Calculated properties

a mean-field microkinetic model on rev-vdW-DF2 (worse than guessing on published processes) predicts that thermal ALD of HfSi on Si-terminated HfSi(210) (axes b < c < a) from HfCl4, then SiH3CH3 (doses: 10 Pa for 2 s then 100 Pa for 10 s, with 5 s purges) (remark: this model missed its lab check; saturation is unsure, as dense layers rebuild the surface; no growth of HfSi, with solid SiC favoured; that may be false, as this functional puts deposition too far uphill) has a net Hf atom uptake per ALD cycle at 100 °C of 0.00 atoms/nm², a net Si atom uptake per ALD cycle at 100 °C of 0.00 atoms/nm², a net Hf atom uptake per ALD cycle at 200 °C of 0.00 atoms/nm², a net Si atom uptake per ALD cycle at 200 °C of 0.00 atoms/nm², a net Hf atom uptake per ALD cycle at 300 °C of 0.00 atoms/nm² and a net Si atom uptake per ALD cycle at 300 °C of 0.00 atoms/nm².